Simulation summary

## monoclinic ordered AlSeI0.5Br0.5 in Cm
r2SCAN+rVV10 results
b-axis electron effective mass: 0.17 m_0
effective mass of electrons along the crystallographic c axis: 1.0 m_0

## monoclinic potassium thallium indium bromide (KTl2InBr4) in P2/m
r2SCAN+rVV10 results
b-axis electron effective mass: 0.26 m_0
electron effective mass along [101]: 0.28 m_0
electron effective mass along [10−1]: 0.84 m_0

## C5H9NO3S in P-1
r2SCAN+rVV10 results
me* (27° from [1−10]): 3.5 m_0
me* (8° from [111]): 4.3 m_0
me* (15° from [11−1]): 12 m_0

## monoclinic yttrium copper tin sulfide (YCuSnS3) in P21/m
r2SCAN results
me* at 6° from a: 0.43 m_0
electron mass 6° off the ab-plane normal: 1.2 m_0
b-axis electron effective mass: 2.2 m_0

## Li4MnNbW2O12 in P1
r2SCAN+U results
me* at 17° from b: 0.47 m_0
me* at 17° from a: 0.54 m_0

## triclinic C26H24CuN6O6 in P-1
r2SCAN+rVV10 results
me* at 4° from b: 42 m_0

## monoclinic calcium erbium uranium nitride (Ca3Er2UN6) in C2/m
r2SCAN results
conduction-band effective mass normal to the (001) plane: 3.3 m_0
b-axis electron effective mass: 3.7 m_0
electron effective mass along a: 7.4 m_0

## rhombohedral francium lithium rhodium fluoride (Fr2LiRh3F12) in R-3m
r2SCAN results
electron eff. mass (ab plane): 4.1 m_0

## rhombohedral lead bismuth platinum iodide (PbBi6PtI12) in R-3
r2SCAN+rVV10 results
electron eff. mass (ab plane): 1.0 m_0
effective mass of electrons along the crystallographic c axis: 0.68 m_0

## trigonal mercury neptunium tin bromide (HgNpSnBr6) in P312
r2SCAN+rVV10 results
electron eff. mass (ab plane): 21 m_0
effective mass of electrons along the crystallographic c axis: 17 m_0

## monoclinic mercury rhenium oxide (Hg5Re2O10) in P21/c
r2SCAN+rVV10 results
b-axis electron effective mass: 0.25 m_0
effective electron mass at 20° to the a* axis: 0.39 m_0
electron effective mass at 20° from the c axis: 1.0 m_0

## AgSc(SeO4)2 in C2/m
r2SCAN results
b-axis electron effective mass: 0.46 m_0
me* (11° from [101]): 0.61 m_0
me* (21° from [10−1]): 0.77 m_0

## C2H3CdCl2N3S in P21/c
r2SCAN+rVV10 results
b-axis electron effective mass: 10 m_0
me* (21° from [101]): 24 m_0

## rhombohedral Ag2NaSbCl6 in R3
r2SCAN+rVV10 results
electron eff. mass (ab plane): 0.89 m_0
effective mass of electrons along the crystallographic c axis: 12 m_0

## TmLuS2Br2 in Pmm2
r2SCAN+rVV10 results
electron effective mass along a: 0.39 m_0
effective mass of electrons along the crystallographic c axis: 0.93 m_0
b-axis electron effective mass: 1.4 m_0

## trigonal VGa2Br2Cl6 in P-3
r2SCAN+U+rVV10 results
electron eff. mass (ab plane): 10 m_0
effective mass of electrons along the crystallographic c axis: 21 m_0

## BaYAuTe3 in Pnma
r2SCAN+rVV10 results
b-axis electron effective mass: 0.34 m_0
electron effective mass along a: 1.4 m_0
effective mass of electrons along the crystallographic c axis: 1.6 m_0

## monoclinic Cd2K2SeS2 in C2/m
r2SCAN+rVV10 results
me* (22° from [101]): 0.21 m_0
b-axis electron effective mass: 0.29 m_0
me* (12° from [10−1]): 0.37 m_0

## monoclinic MnK4As2S8 in P2/c
r2SCAN+rVV10 results
me* (29° from [101]): 7.0 m_0
b-axis electron effective mass: 15 m_0
me* (17° from [10−1]): 36 m_0

## trigonal indium selenoiodide (InSeI) in P3m1
r2SCAN+rVV10 results
electron eff. mass (ab plane): 0.36 m_0
effective mass of electrons along the crystallographic c axis: 0.90 m_0

## monoclinic AuCsSiSe3 in C2/m
r2SCAN+rVV10 results
b-axis electron effective mass: 0.25 m_0
electron effective mass at 3° from the c axis: 0.58 m_0
effective electron mass at 3° to the a* axis: 3.0 m_0

## NaNpBr5 in C2/c
r2SCAN+rVV10 results
me* (9° from [101]): 7.7 m_0
b-axis electron effective mass: 30 m_0
me* (5° from [10−1]): 38 m_0

## rhombohedral SrNa2GeS4 in R3c
r2SCAN results
electron eff. mass (ab plane): 1.2 m_0
effective mass of electrons along the crystallographic c axis: 1.8 m_0

## monoclinic cesium rubidium rhenium oxide (Cs3Rb2ReO6) in C2/m
r2SCAN results
electron mass 4° off the ab-plane normal: 0.84 m_0
me* at 4° from a: 1.0 m_0
b-axis electron effective mass: 1.1 m_0

## Sr2CuGaO3S in P4/nmm
r2SCAN results
electron eff. mass (ab plane): 0.28 m_0
effective mass of electrons along the crystallographic c axis: 0.47 m_0

## walstromite (Ca2BaSi3O9)
r2SCAN results
me* at 20° from b: 0.44 m_0
electron effective mass at 29° from the c axis: 0.47 m_0
effective electron mass at 19° to the a* axis: 0.48 m_0

## C8H20N22O6 in P-1
r2SCAN+rVV10 results
me* at 4° from a: 9.7 m_0
effective mass of electrons (6° from the normal to the a–c plane): 25 m_0

## triclinic C15H11NO2 in P-1
r2SCAN+rVV10 results
me* at 3° from b: 5.1 m_0
effective electron mass at 10° to the a* axis: 49 m_0

## trigonal LaBaIO6 in P312
r2SCAN results
electron eff. mass (ab plane): 0.68 m_0
effective mass of electrons along the crystallographic c axis: 0.58 m_0

## tetragonal CsPbBF4Cl2 in P-4m2
r2SCAN results
electron eff. mass (ab plane): 0.87 m_0
effective mass of electrons along the crystallographic c axis: 1.8 m_0

## trigonal rubidium rhodium fluoride (Rb2RhF6) in P-3m1
r2SCAN results
electron eff. mass (ab plane): 20 m_0

## triclinic C16H12O5S in P-1
r2SCAN+rVV10 results
me* (18° from [11−1]): 8.4 m_0
me* (15° from [011]): 29 m_0